First-principles data

Task: estimate the ωB97M-V//ωB97X-D3(BJ) result for gaseous WI5 (name: tungsten pentaiodide) (remark: not checked against measurements; probably a little low, as the bonds to iodine come out too short).
Answer: vertical electron affinity EA_v 3.39 eV

Q: What does transition-state theory on rev-vdW-DF2//r2SCAN+rVV10 (no better than guessing on published processes) give for the initial uptake of bis(cyclopentadienyl)dihydridomolybdenum after the inhibitor aniline (100 Pa; a layer with a one-molecule gap in each cell wherever it stays) on bare Mo(110) vs. amorphous Si3N4, NH2 and NH densities 4.3 and 4.3 nm⁻² (10 Pa precursor partial pressure) (remark: this method missed its lab check on sticking probabilities; first steps on ideal surfaces, not a film's selectivity; one patch of a glass that a learned potential made; the slab has a lower form; this approach missed its lab check on selectivity; uptake on Mo(110) may be too high)?
A: The log10 of the ratio of the uptake rate on Mo(110) to that on Si3N4 at 150 °C is 21.3, the log10 of the ratio of the uptake rate on Mo(110) to that on Si3N4 at 250 °C is 18.3 and the log10 of the ratio of the uptake rate on Mo(110) to that on Si3N4 at 350 °C is 16.2.

Q: What does PBEsol (partly with r2SCAN force constants) + T-matrix and Boltzmann transport give for substitutional Ba on the Al site (BaAl) in wurtzite AlN (P6_3mc) (-1 charge state, excluding phonon scattering by free carriers, isotropic average) (remark: the same calculation in r2SCAN missed its lab check on dopants that give free carriers; the defect's scattering is probably a little low; from a small supercell, whose images affect the defect strongly)?
A: The phonon thermal conductivity at 300 K and a defect density of 1 × 10¹⁷ cm⁻³ is 309 W/(m·K), the κL at 300 K with 1 × 10¹⁸ defects/cm³ is 289 W/(m·K), the kL (300 K, defect conc. 1e19 cm⁻³) is 218 W/(m·K), the κL at 300 K with 1 × 10²⁰ defects/cm³ is 91.7 W/(m·K) and the 300 K lattice thermal conductivity at a defect density of 1E21 cm-3 is 22.7 W/(m·K).

Task: estimate the r2SCAN+rVV10 result for a shorted TiC/KNbO3/TiC ferroelectric capacitor (tetragonal P4mm film, all layers (001)-oriented) (17 cation planes thick, ending in NbO2, rock-salt TiC strained to fit the film, abrupt single-domain model, planes counted from the interface that the polarization points away from) (remark: not checked against measurements; the electrode is strained by up to 8.1%).
Answer: DOS(EF) of cation plane 13 0.40 per eV per cation, DOS(EF) of cation plane 14 0.0066 per eV per cation, DOS(EF) of cation plane 15 0.50 per eV per cation, DOS(EF) of cation plane 16 0.0062 per eV per cation and DOS(EF) of cation plane 17 0.26 per eV per cation

Task: estimate the LC-ωPBE-D3(BJ)/SMD//B3LYP-D4 result for Si-O bond breaking by HF(aq) in SiO2 modeled as a Si(OSiH3)(OH)2-OH cluster (associative pathway, 3 additional explicit waters, etchant concentration 1 mol/L) (remark: this method missed its lab check).
Answer: TS3 free energy vs. free reactants (Si-O bond rupture, 25 °C) 34.2 kJ mol⁻¹ and G_rel of the product complex (25 °C, reference: infinitely separated reactants) -0.6 kJ mol⁻¹

Task: estimate the rev-vdW-DF2 on r2SCAN+rVV10 geometries result for single In atom on freestanding 1T-HfS2 monolayer with two S vacancies at nearest sites on opposite faces (remark: not checked against measurements; assumes that the spin changes freely).
Answer: energy barrier for passing through the monolayer from the landing site 1.75 eV

Task: estimate the r2SCAN result for O vacancy close to the Si(001)/SiO2 interface (0.0 Å into the Si from interface 1, total charge 0, reaction: Si-Si + H2O → Si-OH + H-Si) (remark: one path at one site in one model; may include a change elsewhere in the stack; an end point may not be fully relaxed; not checked against measurements).
Answer: initial-state energy relative to the isolated neutral site and gas-phase H2O -0.09 eV, transition-state energy relative to the isolated neutral site and gas-phase H2O 2.05 eV and final-state energy relative to the isolated neutral site and gas-phase H2O -0.26 eV

Task: estimate the a collision-limit estimate on CCSD(T)//PBE0-D3(BJ) result for the gas-phase reaction Mo(PF3)3 → Mo(PF3)2 + PF3 (remark: not checked against measurements; a ground state's spin is unsure).
Answer: log10 of an upper bound on the high-pressure rate constant in s⁻¹ at 200 °C -8.4, log10 of an upper bound on the high-pressure rate constant in s⁻¹ at 300 °C -3.3 and log10 of an upper bound on the high-pressure rate constant in s⁻¹ at 400 °C 0.3

Task: estimate the r2SCAN ΔSCF result for a Si–O defect pair (Si_{Hf}–O_{i}) in monoclinic HfO2 (P2_1/c) (charge -2, on the O site with 3 Hf at 2.04 to 2.14 Å, atom: O with 3 Hf at 2.03 to 2.32 Å and 4 O at 2.42 to 2.63 Å, part of the defect) (remark: such values missed their lab check).
Answer: O 1s core-level binding energy shift relative to the average over O sites in the perfect crystal -1.32 eV, initial-state contribution to the O 1s core-level shift relative to the average over O sites in the perfect crystal -1.14 eV and ΔEB(O 1s) due to final-state effects (vs. site-averaged O in the pristine host) -0.18 eV

Task: estimate the HISS result for an interstitial O2 molecule in amorphous In-Ga-Zn oxide (In:Ga:Zn = 2:1:1) (at a site beside a void where it rests at charge 0 as a triplet O2 molecule, with O bonded to no metal, and O bonded to Zn at 2.49 Å) (remark: a learned potential made the glass; not checked against measurements, and a related check on crystals missed; one site in one model; includes a lasting rearrangement of the glass).
Answer: E_CBM - E(0/2−) 0.68 eV and E_CBM - E(−/2−) 0.52 eV

Q: What does PBE0-D3(BJ)/SMD//B3LYP-D4 give for the aqueous SiH2F-GeH3 + F⁻ reaction (Si–Ge cleavage, SiGe cluster model) (associative pathway, 3 additional explicit waters, etchant concentration 1 mol/L) (remark: this method missed its lab check; ωB97M-V's barriers for Ge and SiGe are far above those from measured etch rates)?
A: The Gibbs free energy of activation ΔG‡ at 25 °C for the greatest climb from the reactants or any previously reached minimum is 53.6 kJ mol⁻¹ and the log10(k_Eyring/s⁻¹) per bond at 25 °C with 1 mol/L etchant is 3.4.

Q: What does r2SCAN give for interstitial H (charge 0; as H on metal; nearest metals Zn at 1.7 Å, Ga at 2.1 Å, Ga at 2.6 Å, In at 2.9 Å and In at 3.3 Å) in melt-quenched amorphous InGaZnO4 (quench rate 3 K/ps) (remark: not checked against measurements; a learned potential made the glass; the structure isn't a minimum in HSE06; this form is never the stable one in HSE06)?
A: The rms width of the whole ESR spectrum from In, Ga and H hyperfine coupling is 16.0 mT, the residual In, Ga and H hyperfine-induced ESR width without the dominant nucleus (SD of the full spectrum about its centre) is 6.9 mT and the unpaired-spin participation ratio relative to the cell size (about 170 atoms) is 0.043.

Task: estimate the r2SCAN result for HfReSi (P-62m) (r2SCAN structure).
Answer: Fermi velocity averaged over the Fermi surface 4.13 ×10⁵ m/s

Q: What does r2SCAN ΔSCF on r2SCAN+rVV10 geometries give for a surface Ir atom (bonded to 9 Ir, and to As of the adsorbate; 1.2 Å below the adsorbate-free surface's top heavy atom) beside intact adsorbed AsH3 on (2×2) phase of fcc-site O on Ir(111) at 1/4 ML coverage (surface concentration Γ = 0.98 nm⁻²) (remark: its lab check passed, but had no case like this)?
A: The Ir 4f7/2 binding energy (referenced to the Fermi level, calibrated to one measured line) is 60.52 eV, the ΔEB(Ir 4f7/2) relative to the substrate line is -0.29 eV, the Ir 4f7/2 core-level shift excluding final-state screening, relative to the same line of the substrate is -0.48 eV and the Ir 4f7/2 XPS shift due to final-state effects, measured from the substrate's own peak is 0.19 eV.

Task: estimate the transition-state theory on optB88-vdW//r2SCAN+rVV10 result for the reaction O-H* + Ru(acac)3 → O-Ru(acac)2* + Hacac (Ru(acac)3 = tris(acetylacetonato)ruthenium) at a full inhibitor layer of acetic acid (bound by AcOH + OH* → C2H3O2* + H2O; 3.4 per nm²) on amorphous SiO2 with 4.1 OH per nm² (1.45 nm² cell, gas at 10 Pa) (remark: not checked against measurements; an unconfirmed saddle; crowded by its periodic images; one patch of a glass that a learned potential made; the slab has a lower form; with estimated vibrations).
Answer: log10(net TOF / s⁻¹) at 150 °C, without competing reactions -18.8, log10(net TOF / s⁻¹) at 250 °C, without competing reactions -13.4 and log10(net TOF / s⁻¹) at 350 °C, without competing reactions -11.7

Q: What does PBEsol ΔSCF on r2SCAN+rVV10 geometries give for a surface O atom (bonded to 2 Ru, and to Hf of the adsorbate; 0.5 Å above the adsorbate-free surface's top heavy atom) beside intact adsorbed HfI4 on (2×2)-O/Ru(0001) (0.25 ML, hcp hollow) (surface concentration Γ = 0.99 nm⁻²) (remark: its lab check passed, but had no case like this; partly dissociated, with a bond stretched by over 18%; a bond of the surface opens)?
A: The O 1s binding energy (referenced to the Fermi level, calibrated to one measured line) is 530.26 eV.

Q: What does ωB97M-V//ωB97X-D3(BJ) give for gaseous CHF2Br (name: bromodifluoromethane)?
A: The C 2p character of the added electron's orbital in the dissociated anion is 65 %, the F 2p character of the added electron's orbital in the dissociated anion is 18 %, the C 2s character of the added electron's orbital in the dissociated anion is 11 %, the fraction of the fragmented anion's excess-electron orbital lying outside the occupied free-atom shells is 6 % and the root-mean-square (RMS) radius of the attached electron's orbital in the fragmented anion is 1.1 Å.

Task: estimate the HSE06 on r2SCAN+rVV10 geometries result for rocksalt-structured Al0.75Sc0.25N with substitutional La at a cation fraction of 2.08% (no applied stress, one SQS realization with cell contents Al35Sc12LaN48) (remark: the same calculation in r2SCAN+rVV10 missed its lab check).
Answer: relative energy with respect to the wurtzite phase 221.6 meV per formula unit

Q: What does HISS give for substitutional Mo on the In site (MoIn) in bixbyite In2O3 (In site, CN = 6 (O), d_avg = 2.19 Å, M = 0 μB (q = +3), 1 μB (q = +2)) (remark: the host also self-traps holes; such values missed their lab check)?
A: The vertical photoluminescence energy for hole capture at charge +2 is 0.81 eV and the optical ionization energy (vertical) for hole detrapping from charge +3 is 2.85 eV.

Task: estimate the HSE06 result for a vanadium-for-zirconium substitution in an isolated 1T-phase ZrSe2 monolayer (remark: the spin is unsure; a carrier spreads over the cell; such sites, shapes and spins missed their lab check).
Answer: μ_spin, net, at charge 0 3 μB

Task: estimate the r2SCAN+rVV10//rev-vdW-DF2 result for solid Ga(C7H13N)(N3)H2 (C7H13N has SMILES C1CN2CCC1CC2) (molecular crystal, space group P21/c, 8 formula units per primitive cell, an ordered model of a disordered crystal) (remark: the same calculation in rev-vdW-DF2 missed its lab check on differences between like compounds).
Answer: energy of sublimation in the static-lattice approximation 116.1 kJ mol⁻¹ and ΔH_subl at 298 K (est., static energy less 2RT) 111.1 kJ mol⁻¹

Task: estimate the r2SCAN+rVV10 result for the reaction P-O + HF → P-F + H-O of one molecule with one P-O bond in phosphosilicate glass (P/Si molar ratio 0.125, simulated as Si32P4O74) (once the molecule has reacted with one 1.58 Å bond between the attacked P (bonded to 4 O) and the leaving O (bonded to 2 P, bond angle 132°), selected for its low transition state) (remark: the glass is a bond-switching model).
Answer: interatomic distance from the attacked P center to the leaving-group O 3.54 Å, internuclear distance r between the attacked phosphorus and the fluorine of the attacking molecule 1.55 Å, internuclear distance r from the transferred H to the F of the attacking molecule 3.94 Å and distance of the transferred hydrogen atom from the leaving oxygen atom 1.01 Å

Q: What does a mean-field microkinetic model on rev-vdW-DF2 (worse than guessing on published processes) give for thermal ALD of Mo on Mo(321) from MoO2I2, then Al(CH3)3 (doses: 10 Pa for 2 s then 100 Pa for 10 s, with 5 s purges) (remark: this model missed its lab check; every site acts as a step edge in the model; saturation is unsure, as dense layers rebuild the surface; no growth of Mo, with solid C favoured; that may be false, as this functional puts deposition too far uphill)?
A: The net growth per cycle (GPC) of Mo at 100 °C is 0.00 atoms/nm² and the net growth per cycle (GPC) of Mo at 200 °C is 0.00 atoms/nm².

Q: What does HSE06 on r2SCAN geometries give for an O atom (bonded to 2 In and 1 Ga; 2.86 Å from the defect) at an O vacancy (charge +2; the missing O was bonded to 1 In, 1 Ga and 1 Zn; nearest metals Zn at 2.1 Å, Ga at 2.7 Å, In at 2.9 Å, Zn at 3.4 Å and Ga at 3.5 Å) in amorphous mixed oxide of indium, gallium and zinc in the atomic proportions 1:2:1 (remark: such values missed their lab check; a learned potential made the glass; includes a lasting rearrangement of the glass)?
A: The ¹⁷O C_Q is 5.55 MHz.

Task: estimate the optB88-vdW on rev-vdW-DF2 geometries result for an ordered monolayer of the thiol C11H24OS (R-SH → RS* + ½ H2, R = 11-hydroxyundecyl) on bare (111)-oriented copper surface (1-molecule cell, 3.64 molecules/nm²) (remark: this kind of calculation missed its lab check; without the metal adatoms that real thiolates bind; such changes were mostly too negative; noisy by about 0.05 eV).
Answer: work function change upon coating -1.16 eV

Q: What does CCSD(T)//ωB97X-D3(BJ) give for the gas-phase dissociative ionization e⁻ + YEtCl2 → YEtCl⁺ (rearranged) + Cl + 2 e⁻ (remark: not checked against measurements)?
A: The thermodynamic threshold (T = 0 K) is 11.30 eV.

Q: What does PBEsol on r2SCAN geometries give for shear displacement of 1/3[-1-123] across the (11-22) slip plane in indium arsenide InAs (P6_3mc) (interplanar spacing 1.38 Å at the slip plane) (remark: not checked against measurements)?
A: The unstable stacking energy, atoms relaxed laterally as well as along the fault normal is 1236 mJ/m².

Task: estimate the rev-vdW-DF2 result for the decomposition of chemisorbed or physisorbed SiClN(CH3)2 to surface-bound SiN(CH3)2 and Cl on Si/Ti-terminated Ti5Si3(0001) (remark: the program warned about an electronic state).
Answer: Si-Cl bond length in the transition state (breaking bond) 5.13 Å, modulus of the imaginary harmonic frequency of the transition structure on a rigid slab 55 cm-1, q_ads(TS), net Bader charge -1.34 e and zero-point energy contribution to the forward activation barrier -0.02 eV

Task: estimate the harmonic transition-state theory on r2SCAN+rVV10//rev-vdW-DF2 result for the fragmentation of surface-bound SiF3N(CH3)2 into surface-bound N(CH3)2 and SiF3 on the Si-terminated (021) plane of C49-type TiSi2 (a shortest, b longest) (remark: the same calculation in rev-vdW-DF2 missed its lab check on barriers; DFT didn't follow the whole path).
Answer: log10 kf(200 °C) in s⁻¹ 4.2, log10 kf(300 °C) in s⁻¹ 5.3, log10 kf(400 °C) in s⁻¹ 6.1, log10 of the reverse rate constant in s⁻¹ at 300 °C, per site at unit coverages -0.8 and log10 of the reactive sticking probability at 300 °C -7.3

Task: estimate the ωB97X-D3(BJ) result for the abstraction TS for BCl3(g) + SiCl3(g) → BCl2(g) + SiCl4(g) (via the spin-doublet route).
Answer: length of the B-Cl bond being cleaved 2.35 Å, bond order (Mayer) of the B–Cl bond undergoing cleavage 0.37, forming Si–Cl bond length 2.10 Å and BO_Mayer(Si–Cl) of the forming bond 0.99

Task: estimate the BEEF-vdW on rescaled rev-vdW-DF2 geometries result for Si in place of one Cu atom 1.0 Å below the Al-terminated θ-CuAl2(001) surface (remark: the same calculation in rev-vdW-DF2 missed its lab check on pure metals).
Answer: Si_Cu defect formation energy with chemical potentials from solid Si and solid Cu 0.69 eV

Q: What does r2SCAN+rVV10 give for the reaction O-H* + GaMe3 → O-GaMe2* + CH4 (first ligand exchange) on hydroxylated monoclinic ZrO2(-111), with 2.3 terminal OH, 2.3 bridging OH and 2.3 H2O per nm² (1.33 nm² cell) (remark: not checked against measurements; other bonds change too)?
A: The E_ads before reaction (negative = bound) is -1.13 eV.